First-principles data

## AlAs3Ga3In2P3 [Cm, monoclinic]
MACE-MPA-0 (machine-learned potential) results
ΔEf: -0.3 eV atom⁻¹

## ordered In0.5Ga0.5P0.5As0.5 [Cm, monoclinic]
WC results
V/N: 25 A^3/atom

## AuI4Li [P21/c, monoclinic], free-standing 2D crystal, number of layers: 1
r2SCAN+D3(BJ) results
valence band maximum below the vacuum level: 6.4 eV

## Cl4MnNi, free-standing 2D crystal
DFT (r2SCAN) results
total magnetic moment per atom: 1.2 μB per atom